{"compound": "3R-tungsten disulphide", "system": "uniaxial strain ε = -2.4% along [1-100]", "method": "PET-OMAD-S+D3(BJ) (machine-learned potential)", "strain-induced change in total energy [meV/atom]": 7.552, "stress along the uniaxial loading direction (positive for tension) [GPa]": -6.232}
{"compound": "Ga4N2PAs", "space_group": "R3m", "system": "on the lattice of Al4N2PAs", "method": "r2SCAN", "remark": "without LO-TO splitting", "ω_max(Γ) [1/cm]": 649}